r2SCAN+rVV10 gives a Si atom (in C3H9Si; bonded to 3 C, and to O of the surface) of reacted SiHMe3 (split into C3H9Si (on O) and H (on Ga)) on clean β-Ga2O3(010) surface (surface concentration Γ = 0.73 nm⁻²) (remark: the surface is metastable, as it has a lower form; other products may be lower) a shortest bond length Si-C of 1.85 Å, a longest bond length Si-C of 1.86 Å, a bond length Si-O (to the surface) of 1.70 Å and a height above the adsorbate-free surface's top heavy atom of 2.6 Å.